We ran r2SCAN+rVV10 on GaMg$_{2}$AgSe$_{4}$ in No. 121 and found that its elastic stiffness constant C$_{11}$ is 70.8 GPa, its elastic stiffness constant C$_{12}$ is 49.1 GPa, its elastic stiffness constant C$_{13}$ is 48.1 GPa, its elastic stiffness constant C$_{33}$ is 63.7 GPa, its elastic stiffness constant C$_{44}$ is 23.9 GPa and its elastic stiffness constant C$_{66}$ is 25.5 GPa.

We ran r²SCAN on InNi$_{2}$Ca$_{2}$ in No. 15 and found that its elastic stiffness constant C$_{44}$ is 25.8 GPa, its elastic stiffness constant C$_{55}$ is 32.9 GPa, its elastic stiffness constant C$_{66}$ is 28.9 GPa, its elastic stiffness constant C$_{15}$ is -11.4 GPa, its elastic stiffness constant C$_{25}$ is -1.4 GPa and its elastic stiffness constant C$_{35}$ is -2.3 GPa.

We ran r²SCAN on NiRh4ZnGa2 in P4/mmm and found that its elastic stiffness constant C$_{11}$ is 356 GPa, its elastic stiffness constant C$_{12}$ is 124 GPa, its elastic stiffness constant C$_{13}$ is 167 GPa, its elastic stiffness constant C$_{33}$ is 308 GPa, its elastic stiffness constant C$_{44}$ is 119 GPa and its elastic stiffness constant C$_{66}$ is 70.5 GPa.

We ran r²SCAN on Ga$_{2}$Mg$_{6}$Ba in No. 123 and found that its elastic stiffness constant C$_{11}$ is 84.2 GPa, its elastic stiffness constant C$_{12}$ is 7.7 GPa, its elastic stiffness constant C$_{13}$ is 32.6 GPa, its elastic stiffness constant C$_{33}$ is 45.4 GPa, its elastic stiffness constant C$_{44}$ is 40.4 GPa and its elastic stiffness constant C$_{66}$ is 27.4 GPa.

We ran r2SCAN+rVV10 on C$_{8}$H$_{20}$Cu$_{4}$N$_{2}$O$_{18}$P$_{4}$ in No. 2 and found that its elastic stiffness constant C$_{11}$ is 133 GPa, its elastic stiffness constant C$_{12}$ is 36.4 GPa, its elastic stiffness constant C$_{13}$ is 26.0 GPa, its elastic stiffness constant C$_{22}$ is 75.7 GPa, its elastic stiffness constant C$_{23}$ is 31.3 GPa and its elastic stiffness constant C$_{33}$ is 47.1 GPa.

When ScMg2In in Cmcm is calculated with r²SCAN, the elastic stiffness constant C$_{11}$ is 125 GPa, the elastic stiffness constant C$_{12}$ is 29.4 GPa, the elastic stiffness constant C$_{13}$ is 21.2 GPa, the elastic stiffness constant C$_{22}$ is 97.4 GPa, the elastic stiffness constant C$_{23}$ is 31.9 GPa and the elastic stiffness constant C$_{33}$ is 117 GPa.

When C$_{28}$H$_{22}$Cd$_{3}$O$_{20}$P$_{4}$ in No. 2 is calculated with r2SCAN+rVV10, the elastic stiffness constant C$_{24}$ is 11.2 GPa, the elastic stiffness constant C$_{25}$ is -4.9 GPa, the elastic stiffness constant C$_{26}$ is -1.9 GPa, the elastic stiffness constant C$_{34}$ is 49.9 GPa, the elastic stiffness constant C$_{35}$ is -25.8 GPa and the elastic stiffness constant C$_{36}$ is -4.6 GPa.

We ran r²SCAN on In$_{2}$Au$_{6}$Pd in No. 12 and found that its elastic stiffness constant C$_{44}$ is 44.5 GPa, its elastic stiffness constant C$_{55}$ is 20.9 GPa, its elastic stiffness constant C$_{66}$ is 29.1 GPa, its elastic stiffness constant C$_{15}$ is -2.5 GPa, its elastic stiffness constant C$_{25}$ is 5.6 GPa and its elastic stiffness constant C$_{35}$ is -8.0 GPa.

When silver antimony sulfide in No. 62 is calculated with r²SCAN, the elastic stiffness constant C$_{44}$ is 11.7 GPa, the elastic stiffness constant C$_{55}$ is 7.3 GPa and the elastic stiffness constant C$_{66}$ is 14.9 GPa.

We ran r2SCAN+U+rVV10 on VInSbF$_{6}$ in No. 143 and found that its elastic stiffness constant C$_{11}$ is 69.5 GPa, its elastic stiffness constant C$_{12}$ is 45.4 GPa, its elastic stiffness constant C$_{13}$ is 14.0 GPa, its elastic stiffness constant C$_{33}$ is 11.1 GPa, its elastic stiffness constant C$_{44}$ is 15.2 GPa and its elastic stiffness constant C$_{14}$ is -3.7 GPa.

When La3Mg2Cu4 in C2/m is calculated with r²SCAN, the elastic stiffness constant C$_{44}$ is 23.4 GPa, the elastic stiffness constant C$_{55}$ is 17.5 GPa, the elastic stiffness constant C$_{66}$ is 24.3 GPa, the elastic stiffness constant C$_{15}$ is -5.7 GPa, the elastic stiffness constant C$_{25}$ is -2.7 GPa and the elastic stiffness constant C$_{35}$ is -1.1 GPa.

When AlNiV in No. 63 is calculated with r²SCAN, the elastic stiffness constant C$_{11}$ is 189 GPa, the elastic stiffness constant C$_{12}$ is 136 GPa, the elastic stiffness constant C$_{13}$ is 146 GPa, the elastic stiffness constant C$_{22}$ is 295 GPa, the elastic stiffness constant C$_{23}$ is 45.2 GPa and the elastic stiffness constant C$_{33}$ is 266 GPa.